First-principles data

Li4Hf3TiRh4Pb4 [P-43m] by LAK -> volume 18 A^3/atom
ordered Si0.5Ge0.5 [Pmmn], Al at the Si position, 1 in every 16 substituted by GGA-PBEsol -> substitution energy 0.5 eV
palladium phosphide sulfide [P213], neutral S-site vacancy, periodic cell with 24 atoms by r²SCAN -> maximum displacement of a host atom from its unrelaxed position 0.232 Å
HfNb2WC4 [Cm] by GGA-PBEsol -> bulk modulus K 319 GPa
Ca2Cu4PtGe3 [C222], Si substituting for Ge (4-fold site), 1 in 9 by GGA-PBEsol -> DOS near EF (about ±0.4 eV) 0.402 states/eV per atom
EuPtGe3 [I4mm], (100)-oriented surface, 8.9 Å thick by optPBE-vdW -> vacuum work function 4.3 eV
Mg14CuAl [P-6m2], neutral Al-on-Mg antisite (next to 12 Mg), periodic cell with 48 atoms by r2SCAN+D3(BJ) -> DOS near EF (about ±0.4 eV) 0.330 states/eV per atom
SnGe2 [Imma], (110)-oriented surface, hydrogen-terminated film, 4.0 Å thick by PET-OMat-S (machine-learned potential) -> E_surf with the bulk solid and H2 molecules as reference states 0.300 J m-2
UNi4Zn [F-43m], Cu at the Zn position, 1 in every 4 substituted by PBEsol+SOC -> substitution energy 0.2 eV
Hf3PdNiAuAl3 [P3], neutral Pd-on-Hf antisite, 27-atom cell, from the pure elements by HSE (remark: doubtful: it includes the strain energy of another functional's geometry) -> defect formation energy 0.8 eV
NbVCo2 [P4/mmm] by N12 -> DOS near EF (about ±0.2 eV) 1.276 states/eV per atom, avg. Fermi velocity vF 2.174 10⁵ m/s, spin polarisation of the electronic states near the Fermi level 6.61 %, max. atomic spin moment ms 0.111 Bohr magnetons
wolframite-type gallium tantalate, Ni at the Ta position, 1 in every 4 substituted by r²SCAN -> net magnetic moment of the simulation cell (spin only) 1 Bohr magnetons, max. atomic spin moment ms 0.332 Bohr magnetons
Hf3TaSe4Te4 [Cm], free-standing 2D crystal, 1 monolayer by MS1 -> DOS near EF (about ±0.2 eV) 0.392 states/eV per atom
LaYMn4Si4 [P4/mmm], neutral Mn-on-Si antisite (4-fold site), pure-element reservoirs, 30-atom supercell by GGA-PBEsol (remark: doubtful) -> defect formation energy 2.2 eV
GaAl3PSb3 [R3m] by PET-OMat-S (machine-learned potential) -> bulk modulus K 52 GPa
MoNbSe4 [Pmma] by HSE06+D3(BJ) -> volume 20 A^3/atom
ZrTi3Au4In8 [I4/mmm] by r²SCAN -> DOS near EF (about ±0.4 eV) 0.494 states/eV per atom, energy relative to the composition-weighted average of TiAuIn2 and ZrAuIn2 in their P4/mmm forms 4.087 meV/atom
HfNi4Al3 [R-3m] by r²SCAN -> lattice constant a 4.149 Å, lattice parameter c 20.66 Å
Ni2CuSn4 [R-3m], (10-11)-oriented surface, 3.6 Å thick by LDA -> DOS near EF (about ±0.2 eV) 0.669 states/eV per atom
W3Ru3Pt2 [Pmmm] by HSE -> DOS near EF (about ±0.4 eV) 0.439 states/eV per atom
V5Pd [C2/m], Cu substituting for Pd, 1 in 4 by r²SCAN -> lattice constant a 4.355 Å, unit-cell parameter b 12.22 Å, lattice parameter c 3.002 Å, average distance from the dopant site to its 14 nearest neighbors 2.765 Å, change in cell volume per atom -0.822 %
Mg6Si2N [Fm-3m], (111) surface, 14.6 Å film by GGA-PBEsol -> vacuum work function 3.9 eV
BaIrPtGa2 [P4/nmm], (100)-oriented surface, 10.9 Å thick by optB88-vdW -> DOS near EF (about ±0.2 eV) 0.474 states/eV per atom
NaPdO6I [P312], S at the O position, dopant: S, 16.7% by PBEsol+DMFT -> max. long-lived d moment (PM state) 0.021 Bohr magnetons, largest instantaneous d-shell moment m_inst 1.099 Bohr magnetons